thermal ALD of Cu on Cu(111) from [Cu(iPr-amd)]2, then B2H6, doses: 10 Pa for 2 s then 100 Pa for 10 s, with 5 s purges, iPr-amd: N,N'-diisopropylacetamidinate by a mean-field microkinetic model on RPBE//rev-vdW-DF2 (worse than guessing on published processes) (remark: this model missed its lab check; the precursor already loosens a ligand as it lands; the model has no sink for the precursor's carbon, so any that stays limits growth; no growth of Cu; that may be false, as this functional puts deposition too far uphill) => net per-cycle Cu growth at 100 °C 0.00 atoms/nm², net per-cycle Cu growth at 200 °C 0.00 atoms/nm²